Calculated properties

An F atom (bonded to C; one of 6 alike) of intact adsorbed hexafluoroacetylacetone (enol) on a-Al2O3 (7.2 OH/nm²) (coverage 0.90 per nm²) was studied in PBEsol ΔSCF on r²SCAN+rVV10 geometries (remark: not checked against measurements; one small patch, and a learned potential made the glass; the surface is metastable, as it has a lower form), where its F 1s chemical shift relative to F bonded to C in gas-phase Hhfac, mean over 6 alike atoms equals -0.88 eV.
Within DFT-r2SCAN, Ru incorporated on the Si sublattice where Si-terminated CoSi2(111) meets β-Si3N4(0001) in a coincidence lattice (most stable site, one solute atom per 0.49 nm², matched at 4:1 surface cells, rotated by 0°, Si3N4 strained by -1.2% and -1.2%) (remark: an idealized interface, with no sites tried inside the Si3N4) is found to have a r_min(Ru–Co) measured from the solute of 2.32 Å, a r_min(Ru–Si) measured from the solute of 2.67 Å, a Bader charge of the Ru solute of -0.11 e and an atomic volume of the Ru solute (Voronoi) of 13.8 Å^3.
Within DFT-r2SCAN, an excess chlorine atom in a-Ta4N (mean over cells, at the most stable site) (remark: a most stable site has a host atom moved to another place, and a lower one may have been missed; a learned potential made the glass) is found to have a distance from Cl to the nearest host atom of 2.44 Å and a number of host atoms coordinating Cl of 5.7.
An O atom (bonded to 1 Ga and 3 Zn; 3.73 Å from the defect) at an O vacancy holding two H (charge +2; as one H on metal and a hydroxyl; the missing O was bonded to 2 Ga and 1 Zn; nearest metals Ga at 1.8 Å, Ga at 1.9 Å, Zn at 2.6 Å, Ga at 2.9 Å and Ga at 3.7 Å) in amorphous oxide with a metal composition of In:Ga:Zn = 1:4:1 was studied in LAK on r²SCAN geometries (remark: such values missed their lab check; a learned potential made the glass), where its nuclear quadrupole coupling constant C_Q of ¹⁷O equals 2.17 MHz.
the reaction Si2H6* → 2 SiH3* on Si-terminated tetragonal MoSi2(112) precovered with 1.8 C6H6 per nm² (1.65 nm² cell) was studied in RPBE//rev-vdW-DF2 (remark: the reactant is unbound in this method, so this means little), where its forward barrier Ea,fwd, referenced to the adsorbed reactant equals 1.24 eV.
Al(CH3O)I2* → Al(CH3O)I* + I* on the Al-terminated D0₂₃ ZrAl3(110) surface was studied in rev-vdW-DF2 (remark: this method missed its lab check), where its forward barrier Ea,fwd, referenced to the adsorbed reactant equals 0.05 eV and its saddle-point energy with respect to the gaseous reactant equals -3.00 eV.
a Si dangling bond (backed by two Ge and one O) near the interface of HfO2/SiO2 on Si0.75Ge0.25(001) strained to Si (0.4 Å into the Si0.75Ge0.25 from interface 4, the lower (001) face of Si0.75Ge0.25 against SiO2, total charge 0, reaction: Si-H + H2S → Si-SH + H2) was studied in RPBE (remark: one path at one site in one model; not checked against measurements), where its Ea (forward) equals 1.44 eV.
Ag/MgO(100) (single adatom, bare surface) was studied in rev-vdW-DF2 (remark: the same calculation in r2SCAN+rVV10 missed its lab check on metal adatoms), where its atomic adsorption energy with respect to the isolated atom (negative means binding) equals -0.570 eV.
Within DFT-r2SCAN, Ag at the (20-21)[1-210] symmetric tilt grain boundary in hcp Ru (1.39 solute atoms per nm²) (remark: this method missed its lab check) is found to have a minimum segregation energy over all sites, relative to the most stable bulk Ru site (negative if bound) of -1.02 eV.
Within RPBE, a Si dangling bond (backed by two Si and one Ge, a centre of the Pb family) near the interface of SiO2/Si0.75Ge0.25(001) strained to Si (0.9 Å into the Si0.75Ge0.25 from interface 1, total charge 0, reaction: Si-F + H2O → Si-OH + HF) (remark: one path at one site in one model; not checked against measurements) is found to have an energy of the transition state relative to the final state of 0.83 eV.
Within binary-encounter-Bethe (BEB) theory on G0W0 levels//ωB97X-D3(BJ), gaseous Rh(CO)2(NO) (name: dicarbonyl(nitrosyl)rhodium) (remark: not checked against measurements) is found to have an electron-impact TICS at 70 eV of 15.3 Å², an electron-impact TICS at 100 eV of 15.5 Å², an electron-impact TICS at 200 eV of 13.1 Å², an electron-impact TICS at 500 eV of 8.14 Å² and an electron-impact TICS at 1000 eV of 5.05 Å².
Within PBEsol ΔSCF on r²SCAN+rVV10 geometries, an N atom (bonded to C and Mo, and to Mo of the surface; one of 2 alike) of intact adsorbed Mo(NtBu)2(NMe2)2 on bare Mo(110) slab (coverage 0.65 per nm²) (remark: not checked against measurements; at best metastable, as a reacted form is lower) is found to have a core-level N 1s binding-energy shift (relative to N bonded to C and Mo in gaseous Mo(NtBu)2(NMe2)2, after adding the adsorbate-free surface's work function) of -0.49 eV.
An N atom (in C4H12HfN2; bonded to 2 C and Hf) of the adsorbed product of the step Hf(NMe2)3* → Hf(NMe2)2* + NMe2* (earlier: Hf(NMe2)4 dissociates at its bond to NMe2) on clean TiN(100) slab (coverage 0.86 per nm²) was studied in r²SCAN ΔSCF on r²SCAN+rVV10 geometries (remark: its lab check passed, but had no case like this; the program warned about the relaxation's electronic state; the product may have lower forms), where its N 1s core-level shift excluding final-state screening, relative to the same line of the substrate equals -0.11 eV.
Within DFT-r2SCAN, an O atom (bonded to 3 In; 2.90 Å from the defect) at an O vacancy holding one H (charge -1; as H on metal; the missing O was bonded to 3 In and 1 Zn; nearest metals In at 1.7 Å, Zn at 1.7 Å, In at 2.1 Å, In at 2.5 Å and Ga at 3.6 Å) in amorphous InGaZnO4 (remark: not checked against measurements; a learned potential made the glass; it may ionize in a larger cell; metals trap two of the electrons, and in HSE06 such forms are almost never as stable as charge +1; without the cell's charged background, about 0.2 eV higher per unit of positive charge; with the core hole its sign may differ) is found to have an initial-state contribution to the O 1s binding energy shift from the average over O atoms in the defect-free film of -0.67 eV and an O 1s binding energy shift without final-state effects, relative to the same atom in the absence of the defect of 0.05 eV.
Within ωB97M-V//ωB97X-D3(BJ), an intermediate of the gas-phase ligand exchange MnCp2 + AlH3 → MnHCp + AlH2Cp (sextet, with both the old and the new bonds) (remark: not checked against measurements; a ground state's spin is unsure) is found to have a ΔH(298 K) relative to separated reactants of -92.7 kJ/mol.
Within PBEsol on HSE06 geometries, a defect pair of a substitutional nitrogen impurity at the oxygen site and the lithium interstitial in monoclinic hafnium(IV) oxide (charge +1, spin 1/2, on the O site with 3 Hf at a mean 2.08 Å, about C1 symmetry, nucleus: Li with 4 O at 1.81 to 2.27 Å, 1 N at 2.11 Å and 3 Hf at 2.46 to 2.75 Å, part of the defect, 2.11 Å from the atom with the most spin) (remark: this charge is never the stable one) is found to have a contact hyperfine coupling to the lithium-7 nucleus of -1.34 MHz, an anisotropic ⁷Li hyperfine constant b (A∥ = a + 2b) of 2.04 MHz, a nuclear quadrupole coupling constant of lithium-7 of 0.22 MHz and a Voronoi spin population of the atom of 0.002 electrons.